## NdIr₂Cd [Pmma, no. 51]
MACE-MPA-0 (machine-learned potential) results
K0: 96 GPa

## B2 YPd
DFT (PBEsol) results
K0: 100 GPa